First-principles data

formula	case	theory	remark	Co 2p3/2 BE (vs. EF, one-point calibration to experiment) [eV]
Co(0001) (clean surface)	surface Co atom (bonded to 9 Co, and to Cl and Al of the adsorbate; level with the adsorbate-free surface's top heavy atom) beside intact adsorbed AlMe2Cl, areal coverage of 1.19 per square nanometer	RPBE ΔSCF on r2SCAN+rVV10 geometries	its lab check passed, but had no case like this; partly dissociated, with a bond stretched by over 18%; its calibration, in a metal, may not carry over; at best metastable, as a reacted form is lower; about the mean of a spin-split line	778.15